| Crystal | Space group | Functional | Shear modulus [GPa] | Young's modulus [GPa] | Poisson ratio | Density [g/cm³] | Hydrostatic bulk modulus [GPa] | Universal anisotropy index |
|---|---|---|---|---|---|---|---|---|
| Al2AgMn | P4/mmm | r2SCAN | 61.1 | 154 | 0.26 | 6.01 | 106 | 0.69 |